Simulation summary

1. C₁₉H₂₀O₄ (space group No. 1): r²SCAN+rVV10 single-crystal elastic constant C24 -3.7 GPa, single-crystal elastic constant C25 2.0 GPa, single-crystal elastic constant C26 0.9 GPa, single-crystal elastic constant C34 -4.4 GPa, single-crystal elastic constant C35 2.1 GPa, single-crystal elastic constant C36 -1.8 GPa
2. Hf₆RuIn₂ (space group No. 189): r2SCAN single-crystal elastic constant C11 168 GPa, single-crystal elastic constant C12 108 GPa, single-crystal elastic constant C13 79.9 GPa, single-crystal elastic constant C33 179 GPa, single-crystal elastic constant C44 71.8 GPa
3. Y4PdAg (space group F-43m): r2SCAN single-crystal elastic constant C11 95.7 GPa, single-crystal elastic constant C12 42.8 GPa, single-crystal elastic constant C44 25.1 GPa
4. SrMg₂MoN₄ (space group No. 31): r2SCAN single-crystal elastic constant C44 33.0 GPa, single-crystal elastic constant C55 64.6 GPa, single-crystal elastic constant C66 65.5 GPa
5. C₆H₄BaN₂O₅ (space group No. 2): r²SCAN+rVV10 single-crystal elastic constant C44 10.7 GPa, single-crystal elastic constant C55 8.1 GPa, single-crystal elastic constant C66 7.7 GPa, single-crystal elastic constant C14 1.0 GPa, single-crystal elastic constant C15 -1.1 GPa, single-crystal elastic constant C16 -0.3 GPa
6. Ca₃Cu₂O₄Br₂ (space group No. 139): r²SCAN+rVV10 single-crystal elastic constant C11 213 GPa, single-crystal elastic constant C12 87.9 GPa, single-crystal elastic constant C13 19.7 GPa, single-crystal elastic constant C33 37.8 GPa, single-crystal elastic constant C44 24.1 GPa, single-crystal elastic constant C66 83.2 GPa
7. BaSr₂As₄ (space group No. 43): r²SCAN+rVV10 single-crystal elastic constant C11 64.2 GPa, single-crystal elastic constant C12 28.4 GPa, single-crystal elastic constant C13 19.1 GPa, single-crystal elastic constant C22 81.9 GPa, single-crystal elastic constant C23 23.5 GPa, single-crystal elastic constant C33 73.7 GPa
8. Ba₆W₂ON₆ (space group No. 148): r2SCAN single-crystal elastic constant C11 105 GPa, single-crystal elastic constant C12 41.0 GPa, single-crystal elastic constant C13 42.7 GPa, single-crystal elastic constant C33 59.1 GPa, single-crystal elastic constant C44 26.7 GPa, single-crystal elastic constant C14 4.5 GPa
9. BaFe₂(P₂O₇)₂ (space group No. 2): r²SCAN+U single-crystal elastic constant C24 3.9 GPa, single-crystal elastic constant C25 2.5 GPa, single-crystal elastic constant C26 -15.7 GPa, single-crystal elastic constant C34 0.5 GPa, single-crystal elastic constant C35 1.4 GPa, single-crystal elastic constant C36 -6.0 GPa
10. RbK₂AgO₂ (space group No. 58): r2SCAN single-crystal elastic constant C44 14.8 GPa, single-crystal elastic constant C55 13.9 GPa, single-crystal elastic constant C66 26.9 GPa
11. Ti5O2 (space group C2/c): r2SCAN single-crystal elastic constant C46 -17.9 GPa
12. C15H10ClNO (space group P-1): r²SCAN+rVV10 single-crystal elastic constant C45 2.1 GPa, single-crystal elastic constant C46 -0.9 GPa, single-crystal elastic constant C56 -0.8 GPa
13. Pr2CBr (space group P63/mmc): r2SCAN single-crystal elastic constant C11 124 GPa, single-crystal elastic constant C12 43.0 GPa, single-crystal elastic constant C13 42.5 GPa, single-crystal elastic constant C33 118 GPa, single-crystal elastic constant C44 40.8 GPa
14. Ag₂CoV₂S₆ (space group No. 12): r2SCAN single-crystal elastic constant C46 -8.8 GPa
15. LaNbPt₂Sn₂ (space group No. 31): r2SCAN single-crystal elastic constant C44 36.5 GPa, single-crystal elastic constant C55 52.8 GPa, single-crystal elastic constant C66 51.8 GPa
16. Ba₂Pt₆GaB (space group No. 166): r2SCAN single-crystal elastic constant C11 143 GPa, single-crystal elastic constant C12 91.0 GPa, single-crystal elastic constant C13 117 GPa, single-crystal elastic constant C33 168 GPa, single-crystal elastic constant C44 38.8 GPa, single-crystal elastic constant C14 -12.0 GPa